Task: estimate the HSE06 hybrid DFT result for the (100) surface of Nb6MoCr in I4/mmm (9.0 Å film) (remark: doubtful: the cells may be in different spin or electronic states, so their differences needn't come from the stated change).
Answer: work function φ 4.54 eV

Task: estimate the SevenNet-l3i5 (machine-learned potential) result for trigonal Al4N2PAs in P3m1.
Answer: E_f -0.62 eV/atom